Calculated properties

Calculations on Sm<sub>2</sub>Te<sub>4</sub>O<sub>11</sub> (C2/c) with DFT-r2SCAN (remark: 4f levels left out) yield a calculated bandgap energy of 3.82 eV.
With DFT-HSE06, we obtain for BaNpMoO6 (P312) a calculated bandgap energy of 2.37 eV.
Calculations on LaScAs2 (R-3m) with DFT-HSE06 yield a calculated bandgap energy of 0.00 eV.
With DFT-HSE06, we obtain for C<sub>8</sub>H<sub>15</sub>N<sub>3</sub>S (P-1) a calculated bandgap energy of 4.16 eV.
With DFT-HSE06, we obtain for Ba2GdCu5S6 (C2/m) a calculated bandgap energy of 1.82 eV.
Calculations on Hf<sub>3</sub>Ni<sub>4</sub>Bi<sub>2</sub>Sb<sub>2</sub> (I-42m) with DFT-r2SCAN yield a calculated bandgap energy of 0.68 eV.
With DFT-r2SCAN, we obtain for SrAg<sub>4</sub>Al<sub>9</sub> (I4/mcm) a calculated bandgap energy of 0.00 eV.
With DFT-HSE06, we obtain for vanadium(II) oxide (Pmmn) a calculated bandgap energy of 3.16 eV.
Calculations on Zr6In2H (Fm-3m) with DFT-r2SCAN yield a calculated bandgap energy of 0.00 eV.
With DFT-r2SCAN, we obtain for FrLiCmO<sub>3</sub> (Cmcm) a calculated bandgap energy of 0.00 eV.
With DFT-r2SCAN, we obtain for Sc<sub>5</sub>Ag<sub>4</sub>Zn (P4/mmm) a calculated bandgap energy of 0.00 eV.
With DFT-r2SCAN, we obtain for Na<sub>2</sub>YMnSe<sub>4</sub> (P2/m) a calculated bandgap energy of 0.00 eV.
With DFT-r2SCAN, we obtain for La<sub>3</sub>Co<sub>2</sub>Ni<sub>7</sub> (R-3m) a calculated bandgap energy of 0.00 eV.
With DFT-HSE06, we obtain for trivanadium heptaoxide (C2/c) a calculated bandgap energy of 2.20 eV.
Calculations on LiMgPO4 (Pnma) with DFT-r2SCAN yield a calculated bandgap energy of 6.48 eV.
With r²SCAN+rVV10, we obtain for Na<sub>3</sub>InU<sub>3</sub>Se<sub>8</sub> (R-3m) a calculated bandgap energy of 0.00 eV.